Q: What does optB88-vdW//r²SCAN+rVV10 give for the reaction [C2H3O2]* + MoO2(acac)2 → acac* + [C2H3O2]MoO2(acac)* (MoO2(acac)2 = bis(acetylacetonato)dioxomolybdenum) at a full inhibitor layer of acetic acid (bound by AcOH + OH* → C2H3O2* + H2O; 5.4 per nm²), less one molecule per cell, on OH-terminated amorphous Al2O3 (7.2 OH nm⁻²) (A = 1.11 nm² per cell) (remark: not checked against measurements; from a constrained structure, not a true saddle; one patch of a glass that a learned potential made; the reference layer relaxed to a lower form; the slab has a lower form)?
A: The apparent barrier (transition state vs. separated reactants) is 0.92 eV and the activation energy from the adsorbed state is 2.38 eV.

Q: What does ωB97M-V//r²SCAN+rVV10 give for the reaction N-H* + Ru(EtCp)2 → N-Ru(EtCp)* + EtCpH (Ru(EtCp)2 = bis(ethylcyclopentadienyl)ruthenium) at a full inhibitor layer of octylphosphonic acid (bound by OctPO3H2 + NH2* → PC8H18O3* + NH3; 4.3 per nm²) on non-crystalline Si3N4 with 4.3 surface NH2 and 4.3 surface NH per square nanometer (A = 1.16 nm² per cell) (remark: not checked against measurements; from a constrained structure, not a true saddle; its edge-sharing tetrahedra may be unusually reactive; one patch of a glass that a learned potential made; other bonds change too; the slab has a lower form)?
A: The apparent barrier (transition state vs. separated reactants) is 7.34 eV, the activation energy from the adsorbed state is 8.07 eV and the ΔE_TS = E_TS(with inhibitor) − E_TS(without inhibitor), best site on each surface is 5.36 eV.